Compound & Space group & Case & experiment & Functional & Remark & Result \\
\hline
PdCs₂I₆(100) slab & I4/mmm, no. 139 & 13.3 Å film & - & HSE06@PBE & - & calculated smallest direct gap 1.321 eV \\
V$_{5}$CrSi$_{2}$ & P$\bar{4}$m2 & - & - & SevenNet-0 (machine-learned potential) & - & volume 13 Å³ per atom \\
ordered In$_{0.5}$Ga$_{0.5}$S & R3m & - & - & PET-OMAD-S+D3(BJ) (machine-learned potential) & - & volume 22 Å³ per atom \\
zinc blende aluminum monophosphide & - & - & band gap 2.5 eV (0 K) & LAK & - & calculated band gap 2.4 eV \\
Hf$_{2}$TiCN$_{2}$ & P$\bar{3}$m1 & neutral vacant nitrogen site (Va$_{N}$), 24 atoms per supercell & - & PBEsol & - & mean outward shift of the defect site's first shell of neighbours 0.073 Å; largest shift of a host atom 0.109 Å \\
NbWS$_{3}$Se & C2/m & freestanding sheet, layer count 1 & - & rev-vdW-DF2 & - & density of states within about 0.2 eV of the Fermi level 0.577 states/eV per atom \\
Ge3Si3N8 & Imm2 & - & - & PBE & doubtful: it includes the strain energy of another functional's geometry & energy of formation -0.4 eV per atom \\
ordered In$_{0.5}$Ga$_{0.5}$P$_{0.5}$As$_{0.5}$(010) slab & Cm & 8.2 Å thick & - & PBE & - & electron affinity 3.9 eV \\
SnGeSb4Se8 & - & sheet & - & LDA & doubtful & electron affinity 5.5 eV \\
L12 LuGa$_{3}$ & - & neutral lutetium antisite on the gallium site (Lu$_{Ga}$), 32 atoms per supercell & - & LDA & - & density of states within about 0.4 eV of the Fermi level 0.373 states/eV per atom \\
body-centered cubic columbium(111) slab & - & 7.5 Å thick & - & LDA & - & density of states within about 0.2 eV of the Fermi level 1.069 states/eV per atom \\
ordered Mg$_{0.25}$Zn$_{0.5}$Hg$_{0.25}$Se & Pmm2 & chlorine replacing selenium (Cl$_{Se}$) (next to 2 Hg and 2 Zn), 1 out of 16 & - & LDA & - & calculated widest gap near the Fermi level 0.577 eV; calculated gap between filled and empty levels 0.000 eV \\
W2Si3Ge & Amm2 & (010) surface, 6.9 Å film & - & PBEsol & doubtful & density of states within about 0.2 eV of the Fermi level 0.652 states/eV per atom \\
L11 CoPt(10$\bar{1}$0) slab & - & 6.2 Å thick & - & PBEsol & - & mean distance to the nearest neighbour 2.470 Å; distance between the film's outermost nuclei 4.979 Å; shortest distance between two atoms 2.384 Å \\
IrPtSi$_{2}$ & P2$_{1}$/m & - & - & SevenNet-0 (machine-learned potential) & without LO-TO splitting & top optical phonon 322 cm⁻¹ \\
Pt$_{3}$NiAl$_{6}$(11$\bar{2}$0) slab & P3m1 & 4.2 Å thick & - & PBE & - & work function 4.7 eV \\
zinc blende cadmium monoxide(110) slab & - & 7.2 Å thick & - & PBE & - & electron affinity 5.1 eV \\
rhombohedral Bi & R-3m & - & - & r2SCAN & doubtful & density of states within about 0.2 eV of the Fermi level 0.051 states/eV per atom \\
magnesium metasilicate & P$\bar{1}$ & aluminum replacing magnesium (Al$_{Mg}$), 1 out of 6 & undoped MgSiO3 (enstatite, Pbca): band gap 8.8 eV (300 K, normal-incidence specular reflectance) & vdW-DF-C09 & - & calculated widest gap near the Fermi level 3.925 eV; calculated gap between filled and empty levels 0.000 eV \\
GeBi$_{2}$Se$_{2}$Te$_{2}$(10$\bar{1}$1) slab & R$\bar{3}$m & 10.7 Å thick & - & optB88-vdW & doubtful & work function 4.7 eV \\
2H-ScCuO$_{2}$(11$\bar{2}$0) slab & - & 6.5 Å thick & - & HSE06 & - & electron affinity 1.6 eV \\
Hg2SeTe & P3m1 & (11-20) surface, 4.4 Å film & - & PBEsol & - & electron affinity 3.7 eV \\
brizziite (sodium metaantimonate) & - & (11$\bar{2}$0) surface, 8.0 Å thick & - & r2SCAN & - & surface energy 1.3 J/m² \\
Ga$_{3}$As$_{2}$Sb(010) slab & Imm2 & 12.3 Å thick & - & PBEsol & - & mean distance to the nearest neighbour 2.483 Å; distance between the film's outermost nuclei 10.81 Å; shortest distance between two atoms 2.455 Å \\
SnBiSbTe$_{4}$ & R3m & freestanding sheet, 2L & - & LDA & - & electron affinity 4.5 eV \\
Li$_{4}$C$_{2}$P$_{3}$N & Amm2 & - & - & LDA & doubtful & hole mass (harmonic mean over directions) 0.134 m_e \\
LaCu$_{2}$In & - & (110)-oriented slab, t ≈ 7 Å, outermost In atoms replaced with Au & - & PBEsol & - & mean distance to the nearest neighbour 2.733 Å; height between the outermost atoms 5.003 Å; distance from a replaced site to the nearest atom of the rest of the film 2.752 Å \\
zinc gallium sulfide & - & (101)-oriented slab, thickness ≈ 9 Å, indices referred to the ordered cell, O substituted for the outermost S & - & HSE06@PBE & - & ionization potential 7.6 eV \\
Hf₂MgCaP₄ & P4/mmm, no. 123 & In substitutional on Mg (In_Mg), 1 in 8 & - & PBE & doubtful & substitution energy 1.2 eV \\
TiTaGe$_{2}$Si$_{2}$(100) slab & C2 & 8.5 Å thick & - & r2SCAN & - & density of states within about 0.2 eV of the Fermi level 0.508 states/eV per atom \\
anosovite-type tritantalum pentanitride(001) slab & - & 5.1 Å thick & - & PBEsol & - & mean distance to the nearest neighbour 1.929 Å; distance between the film's outermost nuclei 4.091 Å; shortest distance between two atoms 1.874 Å \\
Fe$_{2}$CoNi(110) slab & P4/mmm & 6.8 Å thick & - & LDA & - & work function 5.1 eV \\